When MoZrBa2O6 (Fm-3m) (uniaxial strain ∥ [111]: -3.6%) is calculated with r2SCAN meta-GGA, the calculated band gap is 0.00 eV.
When TlAsF6 (R-3) is calculated with RPBE, the calculated band gap is 4.58 eV.
We ran r2SCAN meta-GGA on Pt2MoW (Pm) (uniaxial strain ∥ [001]: +1.5%) and found that its calculated band gap is 0.00 eV.
We ran PBE0@PBE on beta-SiC (biaxial ε_∥ = -3%, (001) plane) and found that its calculated band gap is 2.59 eV. In experiments on unstrained SiC (3C, F-43m), the band gap is 2.2 eV (298 K).
We ran HSE06 hybrid DFT on a sheet of HfS3 and found that its calculated band gap is 1.94 eV.
When SnSi3C4 (P3m1) is calculated with GFN1-xTB (tight binding), the calculated band gap is 2.04 eV.
We ran DFT (PBE) on MoTiLi2O6 (R3) (using the Li2SnMoO6 cell parameters) and found that its calculated band gap is 2.64 eV.
When μ-Co6Nb7 (+1.5% (0001) biaxial strain, out-of-plane dimension fixed) is calculated with r2SCAN meta-GGA, the calculated band gap is 0.00 eV.